formula & symmetry & system & theory & remark & M$_{tot}$ per cell [μ_B] & maximum local spin moment [μ_B] \\
\hline
Mo2VReTe8 & Imm2 & neutral Re-on-Mo antisite, 24-atom cell & rVV10 & doubtful & 0.176 & 0.058 \\
SnZnS2 & - & In substituting for Zn in a sheet, 1 in 8 & DFT-r2SCAN & - & 1 & 0.136 \\
rhombohedral BiFeO3 & R3c & K substituting for Bi, 1 in 8 & MS0 & - & 2 & 3.977 \\
ScAu$_3$O$_6$ & P$\bar{1}$ & Pt$_\text{Au}$ center (site 1 of 3), 1 out of 9 & rVV10 & - & 0.999 & 0.440 \\
MgCdSSe & P3m1 & neutral H$_\text{i}$ center, cell size N$_{atoms}$ = 48 & DD-r2SCANH & doubtful & 0.500 & 0.080 \\
ThNa2F6 & No. 162 & point defect Vac_F^{0}, 27-atom cell & mBEEF & - & 1.001 & 0.317 \\
NaBa$_4$B$_3$N$_6$ & Im$\bar{3}$m & C$_\text{N}$ center, 1 out of 12 & r2SCAN+D4 & - & 1 & 0.261 \\
Mg$_2$Sc$_3$MnS$_8$ & R$\bar{3}$m & neutral V$_\text{Sc}$ center, cell size N$_{atoms}$ = 28 & DFT-HSE06 & - & 5 & 3.637 \\
SrClBr & P4/nmm & neutral Br$_\text{i}$ center, cell size N$_{atoms}$ = 24 & PBEsol+D3(BJ) & - & 0.994 & 0.280 \\
Na$_2$LiCoH$_6$ & P$\bar{3}$m1 & neutral Co$_\text{Li}$ center, cell size N$_{atoms}$ = 60 & DFT-PBEsol & - & 2 & 1.383 \\
high-pressure δ-V$_2$O$_5$ & - & Mo$_\text{V}$ center, 1 out of 12 & DFT-r2SCAN & - & 1 & 0.365 \\
TlCuMnSe$_2$ & I$\bar{4}$m2 & In$_\text{Mn}$ center, 1 out of 5 & DFT (LDA) & not the ground state & 19.01 & 4.104 \\